First-principles data

TiAs2O7 (space group P2_1/c, #14); r²SCAN; elastic stiffness C44: 43.8 GPa; elastic stiffness C55: 33.0 GPa; elastic stiffness C66: 48.2 GPa; elastic stiffness C15: -0.3 GPa; elastic stiffness C25: -8.0 GPa; elastic stiffness C35: 8.3 GPa
Ti2Mn4Al3C3 (titanium manganese aluminum carbide) (space group C2/c, #15); r²SCAN; elastic stiffness C46: 0.4 GPa
La6YTe8 (lanthanum yttrium telluride) (space group Fm-3m, #225); r2SCAN+rVV10; elastic stiffness C11: 132 GPa; elastic stiffness C12: 11.7 GPa; elastic stiffness C44: 13.8 GPa
Sr5Ag5Zn2 (space group C2/m); r²SCAN; elastic stiffness C46: -2.9 GPa
Ca2RhZn (space group Amm2); r²SCAN; elastic stiffness C11: 74.0 GPa; elastic stiffness C12: 30.4 GPa; elastic stiffness C13: 32.8 GPa; elastic stiffness C22: 66.4 GPa; elastic stiffness C23: 28.9 GPa; elastic stiffness C33: 68.2 GPa
Ba7Ca2Mn3Cr2O20 (space group C2/m); r2SCAN+U; elastic stiffness C44: 37.8 GPa; elastic stiffness C55: 38.3 GPa; elastic stiffness C66: 49.1 GPa; elastic stiffness C15: 1.9 GPa; elastic stiffness C25: -3.2 GPa; elastic stiffness C35: 1.0 GPa
BaGeS3 (space group P21/c); r2SCAN+rVV10; elastic stiffness C11: 65.2 GPa; elastic stiffness C12: 20.1 GPa; elastic stiffness C13: 25.7 GPa; elastic stiffness C22: 85.7 GPa; elastic stiffness C23: 20.9 GPa; elastic stiffness C33: 58.6 GPa
Y5CoZn4 intermetallic (space group P4/mmm, #123); r²SCAN; elastic stiffness C11: 106 GPa; elastic stiffness C12: 46.0 GPa; elastic stiffness C13: 49.3 GPa; elastic stiffness C33: 102 GPa; elastic stiffness C44: 48.3 GPa; elastic stiffness C66: 47.3 GPa
Eu5Pd2 intermetallic (space group C2/c, #15); r²SCAN; elastic stiffness C11: 44.2 GPa; elastic stiffness C12: 18.9 GPa; elastic stiffness C13: 22.9 GPa; elastic stiffness C22: 40.4 GPa; elastic stiffness C23: 23.7 GPa; elastic stiffness C33: 51.8 GPa
Ta3GeN (space group Cmcm, #63); r²SCAN; elastic stiffness C11: 349 GPa; elastic stiffness C12: 174 GPa; elastic stiffness C13: 204 GPa; elastic stiffness C22: 336 GPa; elastic stiffness C23: 187 GPa; elastic stiffness C33: 459 GPa
perovskite FeNaF3; r2SCAN+U; elastic stiffness C44: 16.9 GPa; elastic stiffness C55: 36.6 GPa; elastic stiffness C66: 22.1 GPa
Ca3Mg2Sb4 (calcium magnesium antimonide) (space group C2/m, #12); r2SCAN+rVV10; elastic stiffness C44: 31.3 GPa; elastic stiffness C55: 26.4 GPa; elastic stiffness C66: 16.0 GPa; elastic stiffness C15: 6.9 GPa; elastic stiffness C25: 1.8 GPa; elastic stiffness C35: 10.1 GPa